First-principles data

Crystal  Symmetry  System  Method  Remark  Result
Al$_{8}$N$_{7}$As  Fmm2  -  PET-OMAD-S+D3(BJ) (machine-learned potential)  -  mean atomic volume 11.4 Å3/atom
AlInS$_{3}$  P6$_{3}$/mmc  +2% (10$\bar{1}$0) biaxial strain  DFT (PBEsol)  doubtful  direction-averaged hole mass m$_{h}$ (harmonic mean) 0.807 m_e
Cu$_{7}$Pd$_{3}$  C2/m  +1.2% [001] uniaxial strain  MEAM (force field)  -  mean atomic volume 12.2 Å3/atom
CaIrSn2  Cmcm  +4.5% shear strain between [010] and [001]  DFT (r2SCAN)  -  DOS near E$_{F}$ (about ±0.2 eV) 0.351 states/eV per atom; energy relative to the unstrained structure 6.451 meV per atom; shear stress σ$_{s}$ 2.045 GPa